DFT results

Compound; Space group; measured; Method; Result
orthorhombic Co7Ca2P4; Pmn2_1, orthorhombic; -; r2SCAN; "mean atoms-in-molecules (AIM) charge on Ca 1.35 e; mean atoms-in-molecules (AIM) charge on Co 0.05 e; mean atoms-in-molecules (AIM) charge on P -0.76 e"
Ti2NbGe; P4/mmm; -; r2SCAN; "intraband plasma frequency 4.25 eV; root-mean-square Fermi velocity 4.22 ×10⁵ m/s; ρλ 12.0 ×10⁻¹⁶ Ω m²; lowest plasma frequency ω_p 4.07 eV; ω_p,max 4.58 eV; ρλ product along the best axis 10.5 ×10⁻¹⁶ Ω m²"
V3Zn3N; Fd-3m; -; r2SCAN; "interband ε_2 at 0.5 eV 57; interband ε_2 at 0.75 eV 51; interband ε_2 at 1 eV 48; interband ε_2 at 1.25 eV 32; interband ε_2 at 1.5 eV 29; interband ε_2 at 2 eV 17"
C8H12O4; P-1; -; r²SCAN+rVV10; "mean atoms-in-molecules (AIM) charge on C 0.39 e; mean atoms-in-molecules (AIM) charge on H 0.14 e; mean atoms-in-molecules (AIM) charge on O -1.19 e"
rhombohedral RuYb6O12; R-3, rhombohedral; -; r2SCAN; "Ru–O nearest-neighbor distance 1.97 angstrom; Yb–O nearest-neighbor distance 2.14 angstrom"
α-MnSe; -; density = 5.55 g/cm³ (288 K); r2SCAN; "shear modulus G 40.9 GPa; Young's modulus 103 GPa; Poisson's coefficient ν 0.26; crystal density 5.58 g/cm3; bulk modulus under hydrostatic loading 72.4 GPa; universal anisotropy index (5G_V/G_R + K_V/K_R − 6) 0.03"
orthorhombic Mn6Si5; Ibam, orthorhombic; -; r2SCAN; "intraband plasma frequency 2.49 eV; root-mean-square Fermi velocity 3.12 ×10⁵ m/s; ρλ 27.8 ×10⁻¹⁶ Ω m²; lowest plasma frequency ω_p 2.35 eV; ω_p,max 2.71 eV; ρλ product along the best axis 22.9 ×10⁻¹⁶ Ω m²"
WOF4; I4; -; r²SCAN+rVV10; hole mass parallel to the c-axis 2.3 m0